DFT results

Q: What does r2SCAN give for a Re$_{Mn}$ center in V$_3$CrMn [C2/c] (on 1 of 6 sublattice sites)?
A: The substitution energy is -0.6 eV.

Task: estimate the PBEsol result for a N$_{O}$ center in ZnO [Pm$\bar{3}$n] (on 1 of 12 sublattice sites).
Answer: net spin moment of the cell 0.992 μB and largest spin moment on one atom 0.280 μB

Q: What does r2SCAN give for a Si$_{Bi}$ center (site 2 of 2) in LiIrBi$_2$O$_6$ [R3] (on 1 of 6 sublattice sites)?
A: The density of states within about 0.4 eV of the Fermi level is 0.420 states/eV per atom.

Task: estimate the BLYP result for the (110) surface of LaNiBi [F-43m] (7.0 Å film).
Answer: surface energy 0.6 J/m2

Task: estimate the LDA result for LaRhNiSnAs [P4/nmm].
Answer: density of states within about 0.2 eV of the Fermi level 0.630 states/eV per atom

Q: What does r2SCAN give for a Sc$_{Ga}$[0] center (site 1 of 2) in ScInGaN$_3$ [Cm] (supercell size: 36 atoms, reference: pure elements)?
A: The formation energy is -2.8 eV.

Q: What does HSE06 give for KYSiSe4 [P21]?
A: The density is 3.919 g/cm³, the mean distance to the nearest neighbour is 2.508 Å, the lattice constant a is 6.686 Å, the lattice constant b is 6.951 Å, the lattice constant c is 9.023 Å and the β of the conventional cell is 107.5 °.

Q: What does PBEsol give for a Cd$_{Pd}$ center in PdAuAgIn [I$\bar{4}$m2] (12.5% Cd substitution)?
A: The lattice constant a is 4.184 Å, the lattice constant c is 7.834 Å, the mean distance from the doped site to its 12 nearest neighbours is 2.931 Å and the change in volume per atom is 1.293 %.

Q: What does r2SCAN+SOC give for an AuCu$_5$(10$\bar{1}$0) slab [P$\bar{6}$2m] (film thickness 7.8 Å) (remark: doubtful)?
A: The density of states within about 0.2 eV of the Fermi level is 0.405 states/eV per atom.

Task: estimate the HSE06 result for a 2D sheet of GeTe [R$\bar{3}$m] (3 monolayers).
Answer: ionization potential 4.2 eV

Q: What does r2SCAN give for Ag$_2$SnSe$_2$Te [Cm]?
A: The calculated widest gap near the Fermi level is 0.273 eV and the calculated gap between filled and empty levels is 0.273 eV.

Task: estimate the r2SCAN result for ordered Ga$_{0.75}$Al$_{0.25}$As [Amm2].
Answer: density 4.882 g/cm³, mean distance to the nearest neighbour 2.454 Å, lattice constant a 4.012 Å, lattice constant b 8.021 Å, lattice constant c 11.33 Å and mean distance from As to its 4 nearest neighbours 2.455 Å